First-principles data

Q: What does WC give for C incorporated on the As sublattice (site 3 of 3) in Ga$_{2}$AlAs$_{3}$ in Cc, No. 9 (1 in every 24 substituted) (remark: doubtful: it includes the strain energy of another functional's geometry)?
A: The substitutional energy is 2.42 eV.